Pt₇Sn(2 1 1) surface in Fm3̄m / r2SCAN meta-GGA / E_surf: 1.65 J/m²
Zr₃V(P₂O₇)₄(0 1 0) surface in P1 / r2SCAN meta-GGA / E_surf: 0.85 J/m²
ScNbNi₂Sn₂(1 0 2) surface in I4̄2d, non-spin-polarized / r2SCAN meta-GGA / E_surf: 1.98 J/m²
Ho2TeS2 in P-3m1, (01-13) surface / r2SCAN meta-GGA / E_surf: 0.60 J/m²
pyrochlore Y₂Mn₂O₇(1 1 1) surface / r2SCAN+rVV10 (remark: may be polar) / E_surf: 1.67 J/m²
A15 Nb₃Au(2 1 0) surface / r2SCAN+rVV10 / E_surf: 2.65 J/m²
Hf3Nb2Ga3 in P63/mcm, (10-12) surface / r2SCAN meta-GGA / E_surf: 2.27 J/m²
CuAs₂O₆(0 2 1) surface in C2/m / r2SCAN+U+rVV10 / E_surf: 1.08 J/m²
Ho5Tl4 in P63/mcm, (10-11) surface / r2SCAN meta-GGA / E_surf: 1.03 J/m²
La₄Mg₃O₉(1 0 1̄) surface in Cc / r2SCAN meta-GGA (remark: perhaps lowered by a distortion) / E_surf: 0.96 J/m²
ErWC₂(1 0 2) surface in Pnma / r2SCAN meta-GGA / E_surf: 2.01 J/m²
NaYO₂(0001) surface in R3̄m / r2SCAN meta-GGA / E_surf: 0.90 J/m²
Sr₁₆Si₇O₂₉(NO₃) in P1, (0 0 1) surface / r2SCAN meta-GGA (remark: perhaps lowered by a distortion) / E_surf: 0.96 J/m²
Al2SbP in P-4m2, (100) surface / r2SCAN+rVV10 / E_surf: 0.85 J/m²
Ti₃Ir₃Al₂(0001) surface in R3m / GGA-PBEsol / E_surf: 1.93 J/m²
Ag₂Se(0 1 1) surface in Pnma / r2SCAN meta-GGA / E_surf: 0.38 J/m²
CdSn2As2 in R-3m, (0001) surface / r2SCAN+rVV10 / E_surf: 0.51 J/m²
BaAgTe2 in P4/nmm, (102) surface / r2SCAN meta-GGA / E_surf: 0.35 J/m²
La3ZnN in Pnma, (010) surface / r2SCAN meta-GGA / E_surf: 0.84 J/m²
V₅GeSi₂(1 0 2) surface in I4/mcm / r2SCAN meta-GGA / E_surf: 2.48 J/m²
Hf₂In(1 1 2) surface in I4/mcm / r2SCAN meta-GGA / E_surf: 1.49 J/m²
LaAgSi₂(1 3 1) surface in Cmcm / GGA-PBEsol / E_surf: 1.10 J/m²
BaPtSi₃(1 1 0) surface in I4mm / r2SCAN meta-GGA / E_surf: 0.81 J/m²
Sr2ZnWO6 in P21/c, (011) surface / r2SCAN meta-GGA / E_surf: 1.08 J/m²